DFT results

Compound; Space group; Case; Method; Remark; Result
PtK₃O₂; P4₂/mnm, no. 136; -; DFT-PBE; doubtful; density of states within about 0.4 eV of the Fermi level 0.744 states/eV per atom
Sn₃HfO₈; Pmmm, no. 47; neutral O vacancy (site 4 of 4), 24-atom cell, from the pure elements; DFT-PBEsol; doubtful: it includes the strain energy of another functional's geometry; formation energy 3.75 eV